formula, case, theory, remark, nuclear quadrupole interaction constant C_Q(¹¹⁵In) [MHz]
InGaZnO4 in the amorphous state, "In atom (bonded to 5 O; 3.66 Å from the defect) at an O vacancy holding one H (charge +1; as H on metal; the missing O was bonded to 1 In, 2 Ga and 1 Zn; nearest metals Ga at 1.8 Å, Zn at 2.1 Å, In at 2.3 Å, Ga at 2.3 Å and Ga at 3.4 Å)", LAK on r2SCAN geometries, "such values missed their lab check, which had only other elements; a learned potential made the glass", -154